Formula, System, Theory, Remark, Log10 of the rate constant of crossing the barrier in s⁻¹ (100 °C), Log10 of the rate constant of crossing the barrier in s⁻¹ (200 °C), Log10 of the rate constant of crossing the barrier in s⁻¹ (300 °C), Log10 of the rate constant of crossing the barrier in s⁻¹ (400 °C)
amorphous SiO2 with 4.1 OH per nm², "reaction O-H* + O-InCl2* → (O)2InCl* + HCl (later ligand exchange; following O-H* + InCl3 → O-InCl2* + HCl; the grafted In is bonded to one O and one OH of the surface), 1.45 nm² cell", transition-state theory on HSE06-D3(BJ)//r2SCAN+rVV10, r2SCAN+rVV10 missed its lab check on barriers; may be largely strain; one patch of a glass that a learned potential made; the products lie above the transition state; the saddle may be that of another motion, -6.2, -2.0, 0.7, 2.7